hafnium zirconium niobium sulfide (Hf2ZrNbS8) [P-42m], P = 5 GPa / DFT-LDA / length of lattice vector a: 6.012 Å / c-axis length: 6.067 Å / density ρ: 6.039 g/cc / average nearest-neighbor distance: 2.440 Å / mean distance between the niobium site and the 4 closest atoms: 2.351 Å